At the transition-state theory on optB88-vdW//r²SCAN+rVV10 level, the reaction Mo(CO)6 → Mo(CO)5* + CO* at a full inhibitor layer of benzenethiol (bound by PhSH → C6H5S* + ½ H2; 2.8 per nm²) on bare TiN(100) slab (supercell area 1.78 nm², p_gas = 10 Pa) (remark: not checked against measurements; from a constrained structure, not a true saddle; its electronic state is in doubt; the inhibitors move aside, over an unknown barrier; the product can fall back, so it assumes a further step that takes 1 s; with estimated vibrations) shows a log₁₀ of the net reaction rate per surface site (s⁻¹) at 150 °C, side reactions ignored of -16.1, a log₁₀ of the net reaction rate per surface site (s⁻¹) at 250 °C, side reactions ignored of -16.1 and a log₁₀ of the net reaction rate per surface site (s⁻¹) at 350 °C, side reactions ignored of -16.0.
According to transition-state theory on rev-vdW-DF2//r²SCAN+rVV10, the reaction O-H* + HfCp(NMe2)3 → O-Hf(C5H5)(NMe2)2* + HNMe2 (HfCp(NMe2)3 = (cyclopentadienyl)tris(dimethylamido)hafnium) at a full inhibitor layer of (dimethylamino)dimethyl(octyl)silane (bound by SiMe2(nOct)(NMe2) + H* → SiC10H23* + C2H7N; 2.8 per nm²) on non-crystalline SiO2 with 4.1 surface OH groups per square nanometer (supercell area 1.45 nm², p_gas = 10 Pa) (remark: not checked against measurements; from a constrained structure, not a true saddle; one patch of a glass that a learned potential made; the slab has a lower form; with estimated vibrations) has a log k (base 10, k in s⁻¹) for the surface reaction from the adsorbed state at 250 °C of -39.3.
At the r²SCAN+rVV10 level, the reaction O-[C3H9Si]* + MoCl5 → O-MoCl4* + [C3H9Si]Cl at a full inhibitor layer of (dimethylamino)trimethylsilane (bound by SiMe3(NMe2) + H* → SiC3H9* + C2H7N; 2.7 per nm²) on amorphous MoO3 with 4.1 OH per nm² (a model of molybdenum's native oxide) (1.46 nm² cell) (remark: not checked against measurements; one patch of a glass that a learned potential made) shows a ΔE, separated reactants → adsorbed products of 0.39 eV and a ΔE, separated reactants → separated products of 0.03 eV.
According to optB88-vdW//r²SCAN+rVV10, tetraisopropoxohafnium adsorbed on a full inhibitor layer of acetic acid (bound by AcOH → C2H3O2* + ½ H2; 6.7 per nm²) on clean Cu(111) (1.48 nm² supercell) (remark: not checked against measurements) has a non-dissociative adsorption energy (negative if bound) of -1.07 eV.